We ran PBEsol + Boltzmann transport with a constant mean free path on D019 Mg3Sn (geometry optimized at the r²SCAN level) (remark: not checked against measurements) and found that its transverse Lorentz-force magnetoresistance Δρ/ρ (mean over three axes, B × MFP = 100 T nm) is 3.3 %, its transverse Lorentz-force magnetoresistance Δρ/ρ (mean over three axes, B × MFP = 1000 T nm) is 81 %, its ordinary (orbital) longitudinal magnetoresistance averaged over three axes at a field–mean-free-path product of 100 T nm is 1.5 % and its ordinary (orbital) longitudinal magnetoresistance averaged over three axes at a field–mean-free-path product of 1000 T nm is 25 %.
We ran r2SCAN + Boltzmann transport with a constant mean free path on Lu1 Ni1 Pb1 [P-62m, no. 189] (geometry optimized at the r²SCAN level) (remark: not checked against measurements) and found that its transverse Lorentz-force magnetoresistance Δρ/ρ (mean over three axes, B × MFP = 100 T nm) is 1.2 %, its transverse Lorentz-force magnetoresistance Δρ/ρ (mean over three axes, B × MFP = 1000 T nm) is 39 %, its ordinary (orbital) longitudinal magnetoresistance averaged over three axes at a field–mean-free-path product of 100 T nm is 0.56 % and its ordinary (orbital) longitudinal magnetoresistance averaged over three axes at a field–mean-free-path product of 1000 T nm is 15 %.
We ran LAK + Boltzmann transport with a constant mean free path on H1 V2 [C2/m, no. 12] (r2SCAN-optimized geometry with lattice parameters b < a < c) (remark: not checked against measurements; the lattice has imaginary phonons at 295 K in one or more functionals) and found that its transverse Lorentz-force magnetoresistance Δρ/ρ (mean over three axes, B × MFP = 100 T nm) is 0.59 %, its transverse Lorentz-force magnetoresistance Δρ/ρ (mean over three axes, B × MFP = 1000 T nm) is 20 %, its ordinary (orbital) longitudinal magnetoresistance averaged over three axes at a field–mean-free-path product of 100 T nm is 0.31 % and its ordinary (orbital) longitudinal magnetoresistance averaged over three axes at a field–mean-free-path product of 1000 T nm is 11 %.
When stage-1 KC8 (r²SCAN geometry, a < b < c setting) is calculated with r2SCAN + Boltzmann transport with a constant mean free path (remark: not checked against measurements), the transverse Lorentz-force magnetoresistance Δρ/ρ (mean over three axes, B × MFP = 100 T nm) is 2.1 %, the transverse Lorentz-force magnetoresistance Δρ/ρ (mean over three axes, B × MFP = 1000 T nm) is 62 %, the ordinary (orbital) longitudinal magnetoresistance averaged over three axes at a field–mean-free-path product of 100 T nm is 1.2 % and the ordinary (orbital) longitudinal magnetoresistance averaged over three axes at a field–mean-free-path product of 1000 T nm is 24 %.
We ran r2SCAN + Boltzmann transport with a constant mean free path on Ga4 Ni1 Y1 [Cmcm, no. 63] (relaxed using the r2SCAN functional, a the shortest axis and b the longest) (remark: not checked against measurements) and found that its transverse Lorentz-force magnetoresistance Δρ/ρ (mean over three axes, B × MFP = 100 T nm) is 2.6 %, its transverse Lorentz-force magnetoresistance Δρ/ρ (mean over three axes, B × MFP = 1000 T nm) is 52 %, its ordinary (orbital) longitudinal magnetoresistance averaged over three axes at a field–mean-free-path product of 100 T nm is 1.3 % and its ordinary (orbital) longitudinal magnetoresistance averaged over three axes at a field–mean-free-path product of 1000 T nm is 20 %.
When B1 Co1 Mo1 [Pnma, no. 62] (r2SCAN-optimized geometry with lattice parameters b < a < c) is calculated with r2SCAN + spin-orbit coupling + Boltzmann transport with a constant mean free path (remark: not checked against measurements), the transverse Lorentz-force magnetoresistance Δρ/ρ (mean over three axes, B × MFP = 100 T nm) is 2.4 %, the transverse Lorentz-force magnetoresistance Δρ/ρ (mean over three axes, B × MFP = 1000 T nm) is 65 %, the ordinary (orbital) longitudinal magnetoresistance averaged over three axes at a field–mean-free-path product of 100 T nm is 0.56 % and the ordinary (orbital) longitudinal magnetoresistance averaged over three axes at a field–mean-free-path product of 1000 T nm is 11 %.
When Au2 Ga2 Sr1 [P4/nmm, no. 129] (geometry optimized at the r²SCAN level) is calculated with r2SCAN + spin-orbit coupling + Boltzmann transport with a constant mean free path (remark: not checked against measurements), the transverse Lorentz-force magnetoresistance Δρ/ρ (mean over three axes, B × MFP = 100 T nm) is 2.3 %, the transverse Lorentz-force magnetoresistance Δρ/ρ (mean over three axes, B × MFP = 1000 T nm) is 75 %, the ordinary (orbital) longitudinal magnetoresistance averaged over three axes at a field–mean-free-path product of 100 T nm is 0.79 % and the ordinary (orbital) longitudinal magnetoresistance averaged over three axes at a field–mean-free-path product of 1000 T nm is 12 %.
We ran PBEsol + Boltzmann transport with a constant mean free path on Ge1 Ni2 [Pnma, no. 62] (r2SCAN-optimized geometry with lattice parameters b < a < c) (remark: not checked against measurements) and found that its transverse Lorentz-force magnetoresistance Δρ/ρ (mean over three axes, B × MFP = 100 T nm) is 1.2 %, its transverse Lorentz-force magnetoresistance Δρ/ρ (mean over three axes, B × MFP = 1000 T nm) is 26 %, its ordinary (orbital) longitudinal magnetoresistance averaged over three axes at a field–mean-free-path product of 100 T nm is 0.77 % and its ordinary (orbital) longitudinal magnetoresistance averaged over three axes at a field–mean-free-path product of 1000 T nm is 16 %.
When C15 ZrW2 (geometry optimized at the r²SCAN level) is calculated with PBEsol + Boltzmann transport with a constant mean free path (remark: not checked against measurements), the transverse Lorentz-force magnetoresistance Δρ/ρ (mean over three axes, B × MFP = 100 T nm) is 0.71 %, the transverse Lorentz-force magnetoresistance Δρ/ρ (mean over three axes, B × MFP = 1000 T nm) is 26 %, the ordinary (orbital) longitudinal magnetoresistance averaged over three axes at a field–mean-free-path product of 100 T nm is 0.13 % and the ordinary (orbital) longitudinal magnetoresistance averaged over three axes at a field–mean-free-path product of 1000 T nm is 5.1 %.
When Ni2Si [Pnma] (r2SCAN structure, axes b < a < c) is calculated with HSE06 + Boltzmann transport with a constant mean free path (remark: not checked against measurements), the transverse Lorentz-force magnetoresistance Δρ/ρ (mean over three axes, B × MFP = 100 T nm) is 0.97 %, the transverse Lorentz-force magnetoresistance Δρ/ρ (mean over three axes, B × MFP = 1000 T nm) is 22 %, the ordinary (orbital) longitudinal magnetoresistance averaged over three axes at a field–mean-free-path product of 100 T nm is 0.60 % and the ordinary (orbital) longitudinal magnetoresistance averaged over three axes at a field–mean-free-path product of 1000 T nm is 12 %.
When orthorhombic perovskite SrNbO3 (relaxed using the r2SCAN functional, a the shortest axis and b the longest) is calculated with LAK + Boltzmann transport with a constant mean free path (remark: not checked against measurements), the transverse Lorentz-force magnetoresistance Δρ/ρ (mean over three axes, B × MFP = 100 T nm) is 0.51 %, the transverse Lorentz-force magnetoresistance Δρ/ρ (mean over three axes, B × MFP = 1000 T nm) is 13 %, the ordinary (orbital) longitudinal magnetoresistance averaged over three axes at a field–mean-free-path product of 100 T nm is 0.24 % and the ordinary (orbital) longitudinal magnetoresistance averaged over three axes at a field–mean-free-path product of 1000 T nm is 6.8 %.
When B4 Fe1 Sc1 [Pbam, no. 55] (r2SCAN-relaxed structure, c < a < b) is calculated with r2SCAN + Boltzmann transport with a constant mean free path (remark: not checked against measurements), the transverse Lorentz-force magnetoresistance Δρ/ρ (mean over three axes, B × MFP = 100 T nm) is 1.1 %, the transverse Lorentz-force magnetoresistance Δρ/ρ (mean over three axes, B × MFP = 1000 T nm) is 32 %, the ordinary (orbital) longitudinal magnetoresistance averaged over three axes at a field–mean-free-path product of 100 T nm is 0.35 % and the ordinary (orbital) longitudinal magnetoresistance averaged over three axes at a field–mean-free-path product of 1000 T nm is 7.0 %.
We ran PBEsol + Boltzmann transport with a constant mean free path on La2 Ni3 [Cmce, no. 64] (relaxed using the r2SCAN functional, a the shortest axis and b the longest) (remark: not checked against measurements) and found that its transverse Lorentz-force magnetoresistance Δρ/ρ (mean over three axes, B × MFP = 100 T nm) is 2.4 %, its transverse Lorentz-force magnetoresistance Δρ/ρ (mean over three axes, B × MFP = 1000 T nm) is 62 %, its ordinary (orbital) longitudinal magnetoresistance averaged over three axes at a field–mean-free-path product of 100 T nm is 1.1 % and its ordinary (orbital) longitudinal magnetoresistance averaged over three axes at a field–mean-free-path product of 1000 T nm is 20 %.
When Al2 Au2 Sr1 [P4/nmm, no. 129] (geometry optimized at the r²SCAN level) is calculated with HSE06 + Boltzmann transport with a constant mean free path (remark: not checked against measurements), the transverse Lorentz-force magnetoresistance Δρ/ρ (mean over three axes, B × MFP = 100 T nm) is 2.8 %, the transverse Lorentz-force magnetoresistance Δρ/ρ (mean over three axes, B × MFP = 1000 T nm) is 81 %, the ordinary (orbital) longitudinal magnetoresistance averaged over three axes at a field–mean-free-path product of 100 T nm is 1.4 % and the ordinary (orbital) longitudinal magnetoresistance averaged over three axes at a field–mean-free-path product of 1000 T nm is 19 %.
We ran LAK + Boltzmann transport with a constant mean free path on TaRhP [Pnma] (r2SCAN structure, axes b < a < c) (remark: not checked against measurements) and found that its transverse Lorentz-force magnetoresistance Δρ/ρ (mean over three axes, B × MFP = 100 T nm) is 2.2 %, its transverse Lorentz-force magnetoresistance Δρ/ρ (mean over three axes, B × MFP = 1000 T nm) is 57 %, its ordinary (orbital) longitudinal magnetoresistance averaged over three axes at a field–mean-free-path product of 100 T nm is 1.7 % and its ordinary (orbital) longitudinal magnetoresistance averaged over three axes at a field–mean-free-path product of 1000 T nm is 38 %.
When B2 CuBe (geometry optimized at the r²SCAN level) is calculated with HSE06 + Boltzmann transport with a constant mean free path (remark: not checked against measurements), the transverse Lorentz-force magnetoresistance Δρ/ρ (mean over three axes, B × MFP = 100 T nm) is 0.26 %, the transverse Lorentz-force magnetoresistance Δρ/ρ (mean over three axes, B × MFP = 1000 T nm) is 9.5 %, the ordinary (orbital) longitudinal magnetoresistance averaged over three axes at a field–mean-free-path product of 100 T nm is 0.089 % and the ordinary (orbital) longitudinal magnetoresistance averaged over three axes at a field–mean-free-path product of 1000 T nm is 5.0 %.
When half-Heusler MgNiBi [F-43m] (r2SCAN structure) is calculated with HSE06 + Boltzmann transport with a constant mean free path (remark: not checked against measurements), the transverse Lorentz-force magnetoresistance Δρ/ρ (mean over three axes, B × MFP = 100 T nm) is 0.80 %, the transverse Lorentz-force magnetoresistance Δρ/ρ (mean over three axes, B × MFP = 1000 T nm) is 20 %, the ordinary (orbital) longitudinal magnetoresistance averaged over three axes at a field–mean-free-path product of 100 T nm is 1.0 % and the ordinary (orbital) longitudinal magnetoresistance averaged over three axes at a field–mean-free-path product of 1000 T nm is 19 %.
When Mg3Ru2 [P4132] (r2SCAN structure) is calculated with HSE06 + Boltzmann transport with a constant mean free path (remark: not checked against measurements), the transverse Lorentz-force magnetoresistance Δρ/ρ (mean over three axes, B × MFP = 100 T nm) is 0.82 %, the transverse Lorentz-force magnetoresistance Δρ/ρ (mean over three axes, B × MFP = 1000 T nm) is 41 %, the ordinary (orbital) longitudinal magnetoresistance averaged over three axes at a field–mean-free-path product of 100 T nm is 0.42 % and the ordinary (orbital) longitudinal magnetoresistance averaged over three axes at a field–mean-free-path product of 1000 T nm is 11 %.
We ran r2SCAN + Boltzmann transport with a constant mean free path on Al1 Sb3 Zr5 [P63/mcm, no. 193] (geometry optimized at the r²SCAN level) (remark: not checked against measurements) and found that its transverse Lorentz-force magnetoresistance Δρ/ρ (mean over three axes, B × MFP = 100 T nm) is 5.6 %, its transverse Lorentz-force magnetoresistance Δρ/ρ (mean over three axes, B × MFP = 1000 T nm) is 110 %, its ordinary (orbital) longitudinal magnetoresistance averaged over three axes at a field–mean-free-path product of 100 T nm is 2.7 % and its ordinary (orbital) longitudinal magnetoresistance averaged over three axes at a field–mean-free-path product of 1000 T nm is 27 %.
When Rh1 Zn13 [C2/m, no. 12] (DFT structure at the r2SCAN level, a axis longest and c shortest) is calculated with HSE06 + Boltzmann transport with a constant mean free path (remark: not checked against measurements), the transverse Lorentz-force magnetoresistance Δρ/ρ (mean over three axes, B × MFP = 100 T nm) is 2.9 %, the transverse Lorentz-force magnetoresistance Δρ/ρ (mean over three axes, B × MFP = 1000 T nm) is 53 %, the ordinary (orbital) longitudinal magnetoresistance averaged over three axes at a field–mean-free-path product of 100 T nm is 1.3 % and the ordinary (orbital) longitudinal magnetoresistance averaged over three axes at a field–mean-free-path product of 1000 T nm is 23 %.
We ran LAK + Boltzmann transport with a constant mean free path on B1 La1 N1 Ni1 [P4/nmm, no. 129] (geometry optimized at the r²SCAN level) (remark: not checked against measurements) and found that its transverse Lorentz-force magnetoresistance Δρ/ρ (mean over three axes, B × MFP = 100 T nm) is 1.6 %, its transverse Lorentz-force magnetoresistance Δρ/ρ (mean over three axes, B × MFP = 1000 T nm) is 35 %, its ordinary (orbital) longitudinal magnetoresistance averaged over three axes at a field–mean-free-path product of 100 T nm is 0.67 % and its ordinary (orbital) longitudinal magnetoresistance averaged over three axes at a field–mean-free-path product of 1000 T nm is 13 %.
We ran r2SCAN + spin-orbit coupling + Boltzmann transport with a constant mean free path on Mg1 P1 Pt5 [P4/mmm, no. 123] (geometry optimized at the r²SCAN level) (remark: not checked against measurements) and found that its transverse Lorentz-force magnetoresistance Δρ/ρ (mean over three axes, B × MFP = 100 T nm) is 0.96 %, its transverse Lorentz-force magnetoresistance Δρ/ρ (mean over three axes, B × MFP = 1000 T nm) is 28 %, its ordinary (orbital) longitudinal magnetoresistance averaged over three axes at a field–mean-free-path product of 100 T nm is 0.26 % and its ordinary (orbital) longitudinal magnetoresistance averaged over three axes at a field–mean-free-path product of 1000 T nm is 10 %.
We ran LAK + Boltzmann transport with a constant mean free path on BaCu2Ga [R-3m] (r2SCAN structure) (remark: not checked against measurements) and found that its transverse Lorentz-force magnetoresistance Δρ/ρ (mean over three axes, B × MFP = 100 T nm) is 1.4 %, its transverse Lorentz-force magnetoresistance Δρ/ρ (mean over three axes, B × MFP = 1000 T nm) is 44 %, its ordinary (orbital) longitudinal magnetoresistance averaged over three axes at a field–mean-free-path product of 100 T nm is 0.42 % and its ordinary (orbital) longitudinal magnetoresistance averaged over three axes at a field–mean-free-path product of 1000 T nm is 12 %.
We ran LAK + Boltzmann transport with a constant mean free path on B2 Be1 Ir5 Mg2 [P4/mbm, no. 127] (geometry optimized at the r²SCAN level) (remark: not checked against measurements) and found that its transverse Lorentz-force magnetoresistance Δρ/ρ (mean over three axes, B × MFP = 100 T nm) is 5.6 %, its transverse Lorentz-force magnetoresistance Δρ/ρ (mean over three axes, B × MFP = 1000 T nm) is 120 %, its ordinary (orbital) longitudinal magnetoresistance averaged over three axes at a field–mean-free-path product of 100 T nm is 4.7 % and its ordinary (orbital) longitudinal magnetoresistance averaged over three axes at a field–mean-free-path product of 1000 T nm is 74 %.
When SrAs3 [C2/m] (r2SCAN structure, axes c < b < a) is calculated with HSE06 + Boltzmann transport with a constant mean free path (remark: not checked against measurements; without dispersion, so weakly bound layers or chains may lie too far apart; its Fermi surface is small, so slight doping could change this greatly; this method found a gap on its coarse mesh, which may be false), the transverse Lorentz-force magnetoresistance Δρ/ρ (mean over three axes, B × MFP = 100 T nm) is 15 %, the transverse Lorentz-force magnetoresistance Δρ/ρ (mean over three axes, B × MFP = 1000 T nm) is 510 %, the ordinary (orbital) longitudinal magnetoresistance averaged over three axes at a field–mean-free-path product of 100 T nm is 4.7 % and the ordinary (orbital) longitudinal magnetoresistance averaged over three axes at a field–mean-free-path product of 1000 T nm is 21 %.
We ran LAK + Boltzmann transport with a constant mean free path on CsCl-type ScCu (geometry optimized at the r²SCAN level) (remark: not checked against measurements) and found that its transverse Lorentz-force magnetoresistance Δρ/ρ (mean over three axes, B × MFP = 100 T nm) is 0.88 %, its transverse Lorentz-force magnetoresistance Δρ/ρ (mean over three axes, B × MFP = 1000 T nm) is 19 %, its ordinary (orbital) longitudinal magnetoresistance averaged over three axes at a field–mean-free-path product of 100 T nm is 0.30 % and its ordinary (orbital) longitudinal magnetoresistance averaged over three axes at a field–mean-free-path product of 1000 T nm is 6.1 %.
We ran LAK + Boltzmann transport with a constant mean free path on Lu1 Sn2 Zn1 [P4/nmm, no. 129] (geometry optimized at the r²SCAN level) (remark: not checked against measurements) and found that its transverse Lorentz-force magnetoresistance Δρ/ρ (mean over three axes, B × MFP = 100 T nm) is 2.9 %, its transverse Lorentz-force magnetoresistance Δρ/ρ (mean over three axes, B × MFP = 1000 T nm) is 70 %, its ordinary (orbital) longitudinal magnetoresistance averaged over three axes at a field–mean-free-path product of 100 T nm is 1.8 % and its ordinary (orbital) longitudinal magnetoresistance averaged over three axes at a field–mean-free-path product of 1000 T nm is 38 %.
We ran LAK + Boltzmann transport with a constant mean free path on Hf1 Mo1 P1 [P-62m, no. 189] (geometry optimized at the r²SCAN level) (remark: not checked against measurements) and found that its transverse Lorentz-force magnetoresistance Δρ/ρ (mean over three axes, B × MFP = 100 T nm) is 2.9 %, its transverse Lorentz-force magnetoresistance Δρ/ρ (mean over three axes, B × MFP = 1000 T nm) is 71 %, its ordinary (orbital) longitudinal magnetoresistance averaged over three axes at a field–mean-free-path product of 100 T nm is 1.9 % and its ordinary (orbital) longitudinal magnetoresistance averaged over three axes at a field–mean-free-path product of 1000 T nm is 36 %.
When Hf1 Sb1 [P213, no. 198] (geometry optimized at the r²SCAN level) is calculated with r2SCAN + Boltzmann transport with a constant mean free path (remark: not checked against measurements), the transverse Lorentz-force magnetoresistance Δρ/ρ (mean over three axes, B × MFP = 100 T nm) is 0.79 %, the transverse Lorentz-force magnetoresistance Δρ/ρ (mean over three axes, B × MFP = 1000 T nm) is 26 %, the ordinary (orbital) longitudinal magnetoresistance averaged over three axes at a field–mean-free-path product of 100 T nm is 0.20 % and the ordinary (orbital) longitudinal magnetoresistance averaged over three axes at a field–mean-free-path product of 1000 T nm is 4.9 %.
When L21 YPd2Sn (geometry optimized at the r²SCAN level) is calculated with r2SCAN + Boltzmann transport with a constant mean free path (remark: not checked against measurements; the lattice has imaginary phonons at 295 K in one or more functionals), the transverse Lorentz-force magnetoresistance Δρ/ρ (mean over three axes, B × MFP = 100 T nm) is 1.4 %, the transverse Lorentz-force magnetoresistance Δρ/ρ (mean over three axes, B × MFP = 1000 T nm) is 39 %, the ordinary (orbital) longitudinal magnetoresistance averaged over three axes at a field–mean-free-path product of 100 T nm is 1.1 % and the ordinary (orbital) longitudinal magnetoresistance averaged over three axes at a field–mean-free-path product of 1000 T nm is 26 %.
We ran HSE06 + Boltzmann transport with a constant mean free path on Ge2 La1 Ni2 [I4/mmm, no. 139] (geometry optimized at the r²SCAN level) (remark: not checked against measurements) and found that its transverse Lorentz-force magnetoresistance Δρ/ρ (mean over three axes, B × MFP = 100 T nm) is 0.97 %, its transverse Lorentz-force magnetoresistance Δρ/ρ (mean over three axes, B × MFP = 1000 T nm) is 19 %, its ordinary (orbital) longitudinal magnetoresistance averaged over three axes at a field–mean-free-path product of 100 T nm is 0.35 % and its ordinary (orbital) longitudinal magnetoresistance averaged over three axes at a field–mean-free-path product of 1000 T nm is 6.8 %.
We ran r2SCAN + spin-orbit coupling + Boltzmann transport with a constant mean free path on MoSi2-type Au2Al (geometry optimized at the r²SCAN level) (remark: not checked against measurements; the lattice has imaginary phonons at 295 K in one or more functionals) and found that its transverse Lorentz-force magnetoresistance Δρ/ρ (mean over three axes, B × MFP = 100 T nm) is 0.51 %, its transverse Lorentz-force magnetoresistance Δρ/ρ (mean over three axes, B × MFP = 1000 T nm) is 23 %, its ordinary (orbital) longitudinal magnetoresistance averaged over three axes at a field–mean-free-path product of 100 T nm is 0.32 % and its ordinary (orbital) longitudinal magnetoresistance averaged over three axes at a field–mean-free-path product of 1000 T nm is 16 %.